DFT results

| formula | symmetry | case | functional | remark | result |
|---|---|---|---|---|---|
| monoclinic Ga2Si2O7 | P2_1/c | - | r2SCANh | - | E_form -2.6 eV atom⁻¹ |
| hexagonal Y3NiAlS7 | P6_3 | double counting: fixed, bands: r2scan, kelvin: 600 | r2SCAN+DMFT at 600 K with a fixed double counting | - | relative DMFT spectral weight of the magnetic ions at the poorer gap edge (taken as 0 for no gap or a gap set by a wide band) 0.00 % |
| LiTcO4 | P21/c | - | r2SCAN+rVV10 | - | average volume per atom 13 Å^3/atom |
| MgCd | Pmma | (011) surface | DFT-r2SCAN | - | E_vac − E_F 3.9 eV |
| Li2MgH4 | Pbam | - | G0W0@r2SCAN | - | min. E_g^dir (G0W0, r2SCAN start) 6.65 eV; G₀W₀/r²SCAN gap difference E_g(direct) − E_g(fundamental) 0.58 eV |
| cubic bismuth platinate (Bi2Pt2O7) | Fd-3m | - | DFT-HSE06 | - | calculated E_g (direct) 2.24 eV |
| tetragonal PdSbO4 | I4_1md | - | r2SCAN+rVV10 | - | average volume per atom 12 Å^3/atom |
| Ag2NiCl4 | Imma | - | DFT-HSE06 | - | calculated E_g 3.0 eV |
| tetragonal Ti3GaAl2 | P4/mmm | double counting: fixed, bands: pbesol, kelvin: 600 | PBEsol+DMFT at 600 K with a fixed double counting | - | relative DMFT spectral weight of the magnetic ions at the poorer gap edge (taken as 0 for no gap or a gap set by a wide band) 0.00 % |
| Al3O3N | R-3m | - | AFQMC on cohesion (with the RPA's size correction) | - | AFQMC cohesive energy 6.23 eV atom⁻¹; ratio of the correlation contribution to the total cohesive energy 31 % |
| trigonal NaAlPH | P3m1 | (10-12)-oriented surface | DFT-r2SCAN | may be polar | surface energy 0.8 J/m2 |
| monoclinic AsTeBr | C2/m | (60-1)-oriented surface | r2SCAN+rVV10 | - | surface energy 0.3 J/m2 |